DFT-r2SCAN gives LiLuW2O8 in P2/c an O 2p electron count per atom (filled states) of 4.9 and an oxygen 2p band centre (filled states only, valence band top at zero) of -2.21 eV.

DFT-r2SCAN predicts that Y2RhAu in Amm2 has an Y 4d electron count per atom (filled states) of 2.0, an yttrium 4d band centre (filled states only, Fermi level at zero) of -2.27 eV, a Rh 4d electron count per atom (filled states) of 8.5, a rhodium 4d band centre (filled states only, Fermi level at zero) of -2.07 eV, an Au 5d electron count per atom (filled states) of 9.5 and a gold 5d band centre (filled states only, Fermi level at zero) of -5.41 eV.

r2SCAN+rVV10 gives C8H6Br2O in P212121 an effective mass of electrons of 7.20 m_e.

r2SCAN+rVV10 predicts that C8H20N2O2Sn in Aea2 has a theoretical direct band gap of 4.11 eV and a theoretical band-gap energy (incl. SOC) of 3.85 eV.

DFT-r2SCAN gives La4RhSn in C2/c a La 5d PDOS at EF (states/eV/La atom) of 0.83, a La 4f PDOS at EF (states/eV/La atom) of 0.10, a Rh 4d PDOS at EF (states/eV/Rh atom) of 0.15, a Sn 5s PDOS at EF (states/eV/Sn atom) of 0.021 and a Sn 5p PDOS at EF (states/eV/Sn atom) of 0.23.

DFT-r2SCAN gives LaTc2Al2B in P4/mmm a La 5d electron count per atom (filled states) of 2.1, a lanthanum 5d band centre (filled states only, Fermi level at zero) of -2.40 eV, a La 4f electron count per atom (filled states) of 0.2, a lanthanum 4f band centre (filled states only, Fermi level at zero) of -1.50 eV, a Tc 4d electron count per atom (filled states) of 6.2 and a technetium 4d band centre (filled states only, Fermi level at zero) of -2.30 eV.

r2SCAN+U gives Tutton salt Cs2Cr(SO4)2·6H2O a Cs 5p electron count per atom (filled states) of 6.0, a cesium 5p band centre (filled states only, valence band top at zero) of -8.77 eV, a Cr 3d electron count per atom (filled states) of 4.4, a chromium 3d band centre (filled states only, valence band top at zero) of -1.79 eV, a H 1s electron count per atom (filled states) of 0.3 and a hydrogen 1s band centre (filled states only, valence band top at zero) of -9.89 eV.

DFT-r2SCAN predicts that Sr3Ir3Si2 in Pnma has a mean Sr Bader volume of 18.5 Å³, a mean Ir Bader volume of 30.3 Å³ and a mean Si Bader volume of 14.4 Å³.

DFT-r2SCAN predicts that La5O2NS4 in C2/m has a b-axis electron effective mass of 1.4 m_e, an electron mass parallel to the a-axis of 2.0 m_e and a conduction-band effective mass normal to the (001) plane of 3.2 m_e.

DFT-r2SCAN gives CaMgAg in P-62m an Ag 4d electron count per atom (filled states) of 9.9 and a silver 4d band centre (filled states only, Fermi level at zero) of -5.22 eV.

r2SCAN+rVV10 gives the 121Sb nuclear gamma resonance (NGR) spectrum of CaIn2Sb2 in P63/mmc an isomer shift (IS) at the Sb site relative to InSb of 0.88 mm/s, a Sb quadrupole coupling constant of 3.51 mm/s, an electric field gradient Vzz at Sb of -8.01 ×10²¹ V/m² and a Sb quadrupolar asymmetry parameter ηQ of 0.00.

r2SCAN+rVV10 gives CsUOBr4 in C2/m a ΔEf of -2.1 eV/atom.